{"formula": "Y3InS6", "sg": "R3", "xc": "r²SCAN+rVV10+SOC", "formation energy [eV per atom]": -2.04}
{"formula": "AlIn2Se2P2", "sg": "C2/m", "xc": "DFT-PBEsol", "formation energy [eV per atom]": -0.20}
{"formula": "ordered In1.5Al0.5SbTe3", "sg": "C2/m", "xc": "hybrid DFT (HSE06)", "formation energy [eV per atom]": -0.23}
{"formula": "ordered AgIn0.5Ga0.5SeTe", "sg": "C2", "xc": "hybrid DFT (HSE06)", "formation energy [eV per atom]": -0.47}
{"formula": "ordered Ga0.25Al0.75As0.25Sb0.75", "sg": "R3m", "xc": "PET-OMAD-S (machine-learned potential)", "formation energy [eV per atom]": -0.17}
{"formula": "V3TaN", "sg": "Pm-3m", "xc": "DFT-PBEsol", "formation energy [eV per atom]": -0.56}
{"formula": "Cs2KLa3Te6", "sg": "C2/m", "xc": "r²SCAN+D3(BJ)-ATM", "remark": "doubtful: it includes the strain energy of another functional's geometry", "formation energy [eV per atom]": -1.75}
{"formula": "TaRh", "sg": "P4/mmm", "xc": "DFT (LDA)", "formation energy [eV per atom]": -0.48}
{"formula": "ordered MoGe0.5Si1.5", "sg": "Amm2", "xc": "RPA@r²SCAN", "formation energy [eV per atom]": -0.34}
{"formula": "Be5Sc", "sg": "P6/mmm", "xc": "MS2", "formation energy [eV per atom]": -0.18}
{"formula": "ScGa2", "sg": "P6/mmm", "xc": "hybrid DFT (HSE06)", "formation energy [eV per atom]": -0.61}
{"formula": "Rb2KWS4", "sg": "I-42m", "xc": "DFT-PBEsol", "formation energy [eV per atom]": -0.95}
{"formula": "Zr3TiO", "sg": "Pm-3m", "xc": "DFT-PBEsol", "formation energy [eV per atom]": -1.16}
{"formula": "ZrVAl2", "sg": "P4/mmm", "xc": "DFT (LDA)", "formation energy [eV per atom]": -0.26}
{"formula": "CsKPb2O3", "sg": "C2", "xc": "r²SCAN+rVV10", "formation energy [eV per atom]": -1.43}
{"formula": "Au2AgAl", "sg": "Immm", "xc": "DFT-PBEsol", "formation energy [eV per atom]": -0.23}
{"formula": "Mo2PtCu", "sg": "Pmm2", "xc": "rSCAN", "remark": "doubtful: it includes the strain energy of another functional's geometry", "formation energy [eV per atom]": -0.06}
{"formula": "KLiO", "sg": "F-43m", "xc": "hybrid DFT (HSE06)", "formation energy [eV per atom]": -1.02}
{"formula": "ordered Ga0.75Al0.25P", "sg": "Pmm2", "xc": "mBEEF", "remark": "doubtful: it includes the strain energy of another functional's geometry", "formation energy [eV per atom]": -0.55}
{"formula": "Hf2Ta2Al3", "sg": "P6/mmm", "xc": "BLYP", "formation energy [eV per atom]": -0.18}
{"formula": "Ti4TaRh3", "sg": "P4/mmm", "xc": "DFT (r2SCAN)", "formation energy [eV per atom]": -0.63}
{"formula": "TiVAl6", "sg": "P4/mmm", "xc": "DFT-PBEsol", "formation energy [eV per atom]": -0.35}
{"formula": "ZrAgSi", "sg": "P-6m2", "xc": "DFT (r2SCAN)", "formation energy [eV per atom]": -0.34}
{"formula": "Rb2PdF3Br", "sg": "Amm2", "xc": "DFT (r2SCAN)", "formation energy [eV per atom]": -2.15}
{"formula": "ordered PbS0.5SeTe0.5", "sg": "P3m1", "xc": "DFT (LDA)", "remark": "doubtful: it includes the strain energy of another functional's geometry", "formation energy [eV per atom]": -0.07}
{"formula": "silver gallium telluride (AgGaTe2)", "sg": "P1", "xc": "hybrid DFT (HSE06)", "remark": "doubtful: it relaxed to a cell whose proportions differ from the given one's by over 8%", "formation energy [eV per atom]": -0.30, "experiment": "AgGaTe2 (I-42d): formation enthalpy = -140.2 kJ/mol"}
{"formula": "TiNb2Pt", "sg": "P4_2/mmc", "xc": "DFT-PBEsol", "formation energy [eV per atom]": -0.54}
{"formula": "Ti6Mn3Tl2In", "sg": "Cmmm", "xc": "MACE-MPA-0 (machine-learned potential)", "formation energy [eV per atom]": -0.14}
{"formula": "CaPdF5", "sg": "C2/c", "xc": "r²SCAN+SOC", "formation energy [eV per atom]": -2.63}
{"formula": "NaCaLaH6", "sg": "P3", "xc": "vdW-DF", "formation energy [eV per atom]": -0.61}
{"formula": "Mg3Sc3Au2", "sg": "P-62m", "xc": "DFT-PBEsol", "formation energy [eV per atom]": -0.47}
{"formula": "TaSi7C2Ge6", "sg": "Imm2", "xc": "hybrid DFT (HSE06)", "formation energy [eV per atom]": 0.52}